1. ScMnRh2 (No. 123): DFT (r2SCAN) formation energy -0.8 eV/atom
2. KCr2TiO8 (No. 12): r2SCAN+U formation energy -2.2 eV/atom
3. ZnRhSnS4 (No. 74): DFT (r2SCAN) formation energy -0.6 eV/atom
4. Cs2FeCrS4 (No. 70): r2SCAN+rVV10 formation energy -1.2 eV/atom
5. SrY2Se3 (No. 164): r2SCAN+rVV10 formation energy -2.1 eV/atom
6. Ca3Be2TiSi2As6O20 (P-3c1): DFT (r2SCAN) formation energy -2.4 eV/atom
7. Zr2Pt2Ag (No. 127): DFT (r2SCAN) formation energy -0.9 eV/atom
8. Zr3Fe2Co (No. 65): DFT (r2SCAN) formation energy -0.1 eV/atom
9. TaBrCl4 (No. 2): r2SCAN+rVV10 formation energy -1.5 eV/atom
10. KTl2AcBr6 (No. 14): r2SCAN+rVV10 formation energy -1.7 eV/atom
11. Ti2Fe2Co2GaAl (No. 115): DFT (r2SCAN) formation energy -0.4 eV/atom
12. CuZn4Al (No. 69): DFT (r2SCAN) formation energy 0.0 eV/atom
13. Mg6GaSn (No. 123): DFT (r2SCAN) formation energy -0.1 eV/atom
14. PbPt2O4 (No. 2): DFT (r2SCAN) formation energy -0.9 eV/atom
15. NaSrBiO3 (No. 11): DFT (r2SCAN) formation energy -1.9 eV/atom
16. Pt4Zn (I4/m): DFT (r2SCAN) formation energy -0.3 eV/atom